First-principles data

formula; case; method; remark; result
6-atom Ag cluster on TiN(111) capped by 1 ML NH occupying the N sites of the following layer; most stable structure located, not reacted with the substrate; DFT (PBEsol); "the same calculation in r2SCAN+rVV10 missed its lab check; a larger cell may hold a lower, longer shape; an idealized termination"; "binding energy per atom against isolated adatoms (positive if bound) 1.10 eV; energy to detach one atom as an isolated adatom 1.55 eV; energy per atom relative to the bulk metal 1.28 eV; binding energy per atom against free atoms (positive if bound) 1.81 eV; energy to split into adsorbed clusters of 4 and 2 atoms 1.56 eV; energy to split into adsorbed clusters of 3 and 3 atoms 1.55 eV"
W_3 adsorbed on Cl-covered α-cristobalite SiO2(101) (4.9 Cl/nm²); most stable structure located, not reacted with the substrate; DFT (PBEsol); "the same calculation in r2SCAN+rVV10 missed its lab check; rests on an intact structure that is metastable against reacting with the surface"; "binding energy per atom against isolated adatoms (positive if bound) 3.79 eV; energy per atom relative to the bulk metal 5.16 eV; binding energy per atom against free atoms (positive if bound) 3.99 eV"
Ta_6 on Si(111):CH3, one CH3 per outermost Si atom; most stable structure located, not reacted with the substrate; rev-vdW-DF2; "the same calculation in r2SCAN+rVV10 missed its lab check; may include a change of the surface itself; rests on an intact structure that is metastable against reacting with the surface"; "binding energy per atom against isolated adatoms (positive if bound) 4.93 eV; energy to detach one atom as an isolated adatom 6.01 eV"
Al_4 cluster on Ru(0001) with a 1/4 ML (2×2) O overlayer in hcp hollow sites; most stable structure located, not reacted with the substrate; RPBE; "the same calculation in r2SCAN+rVV10 missed its lab check; a larger cell may hold a lower, longer shape; rests on an intact structure that is metastable against reacting with the surface"; "binding energy per atom against isolated adatoms (positive if bound) 0.13 eV; energy to detach one atom as an isolated adatom 0.24 eV; energy per atom relative to the bulk metal -0.32 eV; binding energy per atom against free atoms (positive if bound) 3.48 eV; energy to split into adsorbed clusters of 2 and 2 atoms 0.55 eV"
α-Al2O3(0001)-supported Ta_5 cluster (bare support); most stable structure located, not reacted with the substrate; r2SCAN+rVV10; "this method missed its lab check; the flat form isn't level"; "binding energy per atom against isolated adatoms (positive if bound) 2.07 eV; energy to detach one atom as an isolated adatom 2.71 eV; energy per atom relative to the bulk metal 2.43 eV; binding energy per atom against free atoms (positive if bound) 5.87 eV; energy to split into adsorbed clusters of 3 and 2 atoms 3.83 eV"